Simulation summary

At the r2SCAN+rVV10 level, the etch step (*O)2GeF2 + HF(g) + H2O(g) → (*O)GeF3 + *OH + H2O(g) (HF breaking the Ge-O back bond, with H2O as the proton's relay; once the site has reacted with 1 HF; Ge in place of the reacting Si atom) on α-cristobalite SiO2(101) with 4.9 single silanols per nm² (1.63 nm² cell) shows a change in zero-point energy on co-adsorption of the two molecules before they react of 0.18 eV and a ZPE correction to the reaction energy (separated reactants → separated products) of 0.09 eV.